First-principles data

Formula  Case  Theory  Remark  Result
amorphous-phase InGaZnO4  O atom (bonded to 2 In and 1 Ga at 1.83 to 2.18 Å), defect-free, quenched sample 6  r2SCAN with semicore states  such values missed their lab check; a learned potential made the glass  ¹⁷O quadrupole coupling constant (C_Q) 5.43 MHz
amorphous In-Ga-Zn oxide (In:Ga:Zn = 4:2:3)  O atom (bonded to 2 In and 2 Zn; 3.00 Å from the defect) at interstitial H (charge -1; as H on metal; nearest metals In at 1.7 Å, In at 2.1 Å, Zn at 2.9 Å, Ga at 3.0 Å and In at 3.1 Å)  HSE06 on r2SCAN geometries  such values missed their lab check; a learned potential made the glass; usually not the lowest form at this charge  ¹⁷O quadrupole coupling constant (C_Q) 2.36 MHz
a-InGaZnO (In:Ga:Zn = 1:3:6)  O atom (bonded to 1 Ga and 2 Zn at 1.83 to 1.96 Å), defect-free, quenched sample 2  LAK on r2SCAN geometries  such values missed their lab check; a learned potential made the glass  ¹⁷O quadrupole coupling constant (C_Q) 3.21 MHz
amorphous In-Ga-Zn oxide (In:Ga:Zn = 3:1:1)  O atom (bonded to 3 In; to 4 In without the defect; 1.91 Å from the defect) at interstitial H (charge -1; as a hydroxyl; nearest metals In at 2.5 Å, Zn at 2.7 Å, In at 2.7 Å, In at 2.8 Å and Zn at 3.1 Å)  r2SCAN  such values missed their lab check; a learned potential made the glass; it may ionize in a larger cell; metals trap two of the electrons, and in HSE06 such forms are almost never as stable as charge +1  ¹⁷O quadrupole coupling constant (C_Q) 3.88 MHz; quadrupolar asymmetry parameter ηQ 0.46
a-InGaZnO (In:Ga:Zn = 5:1:3)  O atom (bonded to 2 In and 2 Zn at 1.98 to 2.17 Å) (the higher in coupling of 2 such), defect-free, quenched sample 1  LAK on r2SCAN geometries  such values missed their lab check; a learned potential made the glass  ¹⁷O quadrupole coupling constant (C_Q) 2.00 MHz
a-InGaZnO (In:Ga:Zn = 1:2:1)  O atom (bonded to 2 In and 1 Ga at 1.86 to 2.16 Å), defect-free, quenched sample 2  HSE06 on r2SCAN geometries  such values missed their lab check; a learned potential made the glass  ¹⁷O quadrupole coupling constant (C_Q) 5.37 MHz
a-InGaZnO (In:Ga:Zn = 5:1:6)  O atom (bonded to 2 In and 1 Zn; 2.58 Å from the defect) at interstitial H (charge -1; as H on metal; nearest metals In at 2.1 Å, In at 2.2 Å, In at 2.2 Å, In at 2.9 Å and Zn at 2.9 Å)  LAK on r2SCAN geometries  such values missed their lab check; a learned potential made the glass; usually not the lowest form at this charge  ¹⁷O quadrupole coupling constant (C_Q) 3.45 MHz
a-InGaZnO (In:Ga:Zn = 2:1:2)  O atom (bonded to 1 In, 1 Ga and 1 Zn; 3.48 Å from the defect) at interstitial H (charge -1; as H on metal; nearest metals Zn at 1.6 Å, Ga at 1.8 Å, In at 3.0 Å, Zn at 3.5 Å and In at 3.5 Å)  LAK on r2SCAN geometries  such values missed their lab check; a learned potential made the glass; usually not the lowest form at this charge; includes a lasting rearrangement of the glass  ¹⁷O quadrupole coupling constant (C_Q) 2.67 MHz
a-InGaZnO (In:Ga:Zn = 10:1:1)  O atom (bonded to 4 In; 3.69 Å from the defect) at an O vacancy (charge +2; the missing O was bonded to 3 In; nearest metals In at 1.7 Å, In at 2.3 Å, In at 2.4 Å, In at 3.1 Å and In at 3.3 Å)  r2SCAN  such values missed their lab check; a learned potential made the glass; includes a lasting rearrangement of the glass; the sign means little, as η is near 1  ¹⁷O quadrupole coupling constant (C_Q) 2.10 MHz; quadrupolar asymmetry parameter ηQ 0.95
a-In-Zn-O (cation ratio In:Zn = 1:2)  O atom (bonded to 1 In and 3 Zn; 3.64 Å from the defect) at interstitial H (charge -1; as a hydroxyl; nearest metals Zn at 2.3 Å, Zn at 2.4 Å, Zn at 2.5 Å, In at 2.8 Å and Zn at 3.0 Å)  LAK on r2SCAN geometries  such values missed their lab check; a learned potential made the glass; metals trap two of the electrons, and in HSE06 such forms are almost never as stable as charge +1  ¹⁷O quadrupole coupling constant (C_Q) -2.27 MHz
a-InGaZnO (In:Ga:Zn = 1:1:4)  O atom (bonded to 4 Zn; 2.90 Å from the defect) at interstitial H (charge +1; as a hydroxyl; nearest metals Zn at 2.3 Å, Zn at 2.4 Å, Zn at 2.5 Å, Zn at 2.6 Å and In at 2.7 Å)  LAK on r2SCAN geometries  such values missed their lab check; a learned potential made the glass; the sign means little, as η is near 1  ¹⁷O quadrupole coupling constant (C_Q) -1.66 MHz
a-InGaZnO (In:Ga:Zn = 2:2:1)  O atom (bonded to 1 In and 2 Ga; 3.17 Å from the defect) at interstitial H (charge -1; as a hydroxyl; nearest metals Ga at 2.5 Å, In at 2.7 Å, Ga at 3.2 Å, In at 3.2 Å and Ga at 3.5 Å)  r2SCAN  such values missed their lab check; a learned potential made the glass; it may ionize in a larger cell; metals trap two of the electrons, and in HSE06 such forms are almost never as stable as charge +1; includes a lasting rearrangement of the glass  ¹⁷O quadrupole coupling constant (C_Q) 5.54 MHz; quadrupolar asymmetry parameter ηQ 0.82
a-InGaZnO (In:Ga:Zn = 2:1:1)  O atom (bonded to 1 In, 1 Ga and 1 Zn at 1.88 to 2.06 Å), defect-free, quenched sample 2  r2SCAN with semicore states  such values missed their lab check; a learned potential made the glass  ¹⁷O quadrupole coupling constant (C_Q) 3.66 MHz
a-InGaZnO (In:Ga:Zn = 3:1:2)  O atom (bonded to 2 In and 1 Ga; 3.18 Å from the defect) at interstitial H (charge +1; as a hydroxyl; nearest metals Zn at 2.5 Å, In at 2.7 Å, Ga at 2.8 Å, Ga at 3.0 Å and In at 3.1 Å)  r2SCAN  such values missed their lab check; a learned potential made the glass; the structure isn't a minimum in HSE06  ¹⁷O quadrupole coupling constant (C_Q) 5.86 MHz; quadrupolar asymmetry parameter ηQ 0.60
a-In-Zn-O (cation ratio In:Zn = 1:1)  O atom (bonded to 1 In and 3 Zn; 2.84 Å from the defect) at an O vacancy holding one H (charge +1; as H on metal; the missing O was bonded to 1 In and 3 Zn; nearest metals Zn at 1.9 Å, Zn at 2.0 Å, Zn at 2.1 Å, Zn at 2.7 Å and In at 3.0 Å)  LAK on r2SCAN geometries  such values missed their lab check; a learned potential made the glass; includes a lasting rearrangement of the glass  ¹⁷O quadrupole coupling constant (C_Q) 2.85 MHz
amorphous In-Ga-Zn oxide (In:Ga:Zn = 2:3:1)  O atom (bonded to 1 In, 1 Ga and 1 Zn at 1.86 to 2.04 Å), defect-free, quenched sample 2  r2SCAN  such values missed their lab check; a learned potential made the glass  ¹⁷O quadrupole coupling constant (C_Q) 4.91 MHz; quadrupolar asymmetry parameter ηQ 0.81